DFT results

Within r2SCAN, BaNi2S4 (P2_1/m, No. 11) is found to have a constant-volume specific heat capacity at 298 K of 0.405 J/g·K.
NaCaSiO3(OH) (P21) was studied in r2SCAN, where its constant-volume specific heat capacity at 298 K equals 0.832 J/g·K.
Within r2SCAN, F5RbSe (Pnma, No. 62) is found to have a constant-volume specific heat capacity at 298 K of 0.575 J/g·K.
Within r2SCAN, Gd(SO4)Cl (P21/c) is found to have a constant-volume specific heat capacity at 298 K of 0.426 J/g·K.
Within r2SCAN, matsubaraite (O22Si4Sr4Ti5) (C2/m, No. 12) is found to have a constant-volume specific heat capacity at 298 K of 0.587 J/g·K.
Within r2SCAN, Ag2F5 (C2/m, No. 12) is found to have a constant-volume specific heat capacity at 298 K of 0.488 J/g·K.
Within r2SCAN, BO20P5Sr6 (I-4c2, No. 120) is found to have a constant-volume specific heat capacity at 298 K of 0.529 J/g·K.
Within r2SCAN+U+rVV10, low-temperature CrI3 is found to have a constant-volume specific heat capacity at 298 K of 0.223 J/g·K.